Simulation summary

RPBE run on one adsorbed C atom on an Ti(0001) substrate (remark: not checked against measurements; the adatom is metastable, as it's lower once it enters or rearranges the surface) finished: adatom adsorption energy E_ads (gas-phase atom as zero, negative if bound) = -7.664 eV
DFT (LDA) run on polar orthorhombic (Pca21) Hf0.5Zr0.5O2 with Mg on 6.25% of the cation sites and compensating vacancies on 3.12% of the O sites, (111) film at 0% biaxial strain, one quasi-random Hf15Zr15Mg2O62 cell, single domain, axis 1 the long one and 3 along the polarization as counted from fluorite (remark: not checked against measurements) finished: elastic constant C44 = 73 GPa, elastic constant C55 = 80 GPa, elastic constant C66 = 104 GPa
LAK with a full core hole on r²SCAN geometries run on amorphous InGaZnO4 (cooled at 3 K/ps), O atom (neighbours Zn at 1.91 Å (which has 4 O), Ga at 1.92 Å (5 O), In at 2.13 Å (6 O)), defect-free, quenched sample 2, 1 eV broadening, energy scale calibrated to ZnO's measured peak (remark: not checked against measurements; a learned potential made the glass) finished: X-ray absorption cross-section σ at O K-edge peak 1 of 3 = 1.03 Mb, O K-edge XAS intensity at the top of peak 2 of 3 (as a cross section) = 0.75 Mb, O K-edge XANES intensity at the top of peak 3 of 3 (as a cross section) = 0.60 Mb
r²SCAN+rVV10//rev-vdW-DF2 run on orthorhombic ScSi(010) surface (No. 63), outer planes as cut: Si/Sc/Sc/Si at depths of 0.0/0.6/2.8/3.3 Å, axes: 4.0 × 9.9 × 3.7 Å (remark: not checked against measurements) finished: E_surf = 1.9 J/m2
r²SCAN-D4//ωB97X-D3(BJ) run on dissociative electron capture by gaseous BH(NH3) to form the BH⁻ anion and neutral NH3 (remark: not checked against measurements; a ground state's spin is unsure) finished: minimum energy thermochemically required for the reaction at 0 K = 0.62 eV
DD-PBE0 on HSE06 geometries run on tetragonal ZrSiO4 (No. 141), O vacancy, charge -1, spin 1/2, about Cs symmetry, nucleus: O with 1 Si at 1.68 Å and 2 Zr at 2.16 to 2.21 Å, 4.36 Å from the atom with the most spin finished: ¹⁷O isotropic hyperfine coupling constant = 2.73 MHz, anisotropic ¹⁷O hyperfine coupling constant b (A∥ = a + 2b) = 0.38 MHz, e²qQ/h for ¹⁷O = -2.60 MHz, integrated spin magnetization in the atom's Voronoi volume = 0.000 electrons
r²SCAN with spin–orbit coupling run on D022 Al3Hf (No. 139), DFT-r2SCAN optimised crystal structure finished: ⟨vF⟩ = 7.76 ×10⁵ m/s
LAK on r²SCAN geometries run on amorphous indium gallium zinc oxide with an atomic ratio of In:Ga:Zn = 5:1:6, Zn atom (with a share of the trapped electrons; neighbours O at 2.00, 2.24 and 2.26 Å; H at 1.67 Å; nearest metal Zn at 2.46 Å; 1.67 Å from the defect) at an O vacancy holding one H (charge -1; as H on metal; the missing O was bonded to 1 In and 3 Zn; nearest metals Zn at 1.6 Å, Zn at 1.8 Å, In at 2.0 Å, Zn at 2.2 Å and Zn at 3.1 Å) (remark: such values missed their lab check; a learned potential made the glass; it may ionize in a larger cell; metals trap two of the electrons, and in HSE06 such forms are almost never as stable as charge +1) finished: QCC C_Q for Zn-67 = 10.9 MHz, quadrupolar asymmetry = 0.56
DFT-PBEsol run on Ni_2/β-Mo2N(001) (bare surface), lowest-energy structure found, unreacted with the surface (remark: the same calculation in r2SCAN+rVV10 missed its lab check) finished: binding energy per atom relative to isolated adatoms (positive = bound) = -0.13 eV, E_(N−1) + E1 − EN (adsorbed clusters and isolated adatom) = -0.27 eV, energy per metal atom referenced to the bulk phase of the metal = 0.73 eV, mean adsorption energy per atom relative to free atoms (positive = exothermic) = 4.73 eV
r²SCAN-D4/SMD//B3LYP-D4 run on wet-etch step in which aqueous HF2⁻ breaks the Ge-O bond of the SiGe oxide model Ge(OH)3-OSi(OH)3, associative pathway, 3 additional explicit waters, etchant concentration 1 mol/L (remark: this method missed its lab check; the change with temperature is unreliable) finished: log10(k_Eyring/s⁻¹) per bond at 80 °C with 1 mol/L etchant = 8.6
PBEsol ΔSCF on r²SCAN+rVV10 geometries run on clean CoSi2(111) surface with Si–Co–Si trilayer termination, surface Si atom (bonded to 3 Co and 3 Si, and to O of the adsorbate; 0.1 Å below the adsorbate-free surface's top heavy atom) beside intact adsorbed acetic acid, at a coverage of 0.91/nm² (remark: its lab check passed, but had no case like this; at best metastable, as a reacted form is lower) finished: Si 2p3/2 XPS peak position on a Fermi-referenced binding-energy scale calibrated with one measured line = 99.88 eV, ΔBE(Si 2p3/2) vs. the substrate peak = 0.30 eV
DFT (LDA) run on wurtzite Ga0.75Sc0.25N with Gd on 4.17% of the cation sites, stress-free, one quasi-random Ga34Sc12Gd2N48 cell (remark: the same calculation in HSE06 missed its lab check; 4f levels left out) finished: calculated bandgap energy (counting any defect levels) = 2.5 eV
ωB97M-V//ωB97X-D3(BJ) run on gaseous Zn(NEtMe)2, name: bis(ethylmethylamido)zinc (remark: not checked against measurements) finished: ionization energy without geometry relaxation = 7.50 eV, adiabatic ionisation energy = 7.19 eV
DFT (r2SCAN) run on amorphous Ga-Zn mixed oxide with a molar Ga-to-Zn ratio of 2:1, Ga atom (bonded to 4 O at 1.80 to 2.00 Å), pristine, quenched model 2 (remark: such values missed their lab check; a learned potential made the glass) finished: ⁷¹Ga quadrupole coupling constant (C_Q) = 23.3 MHz, quadrupolar asymmetry = 0.49
rev-vdW-DF2 run on W(CO)6 on O-precovered Ir(111) (quarter monolayer, fcc hollows, 2×2 periodicity), molecular adsorption, coverage 0.98 nm⁻² (remark: not checked against measurements; at best metastable, as a reacted form is lower in r2SCAN+rVV10) finished: adsorption energy, defined as E(adsorbate/surface) − E(surface) − E(free adsorbate) = -0.56 eV
rev-vdW-DF2 run on clean W(110), ordered monolayer of the thiol C11H24S (R-SH → RS* + ½ H2, R = undecyl) (remark: not checked against measurements; a small difference, which magnifies errors) finished: grafting energy per additional molecule between grafting densities of 3.54 and 4.04 nm⁻² (negative = favourable) = -2.3 eV, grafting energy per additional molecule between grafting densities of 4.04 and 4.72 nm⁻² (negative = favourable) = -3.2 eV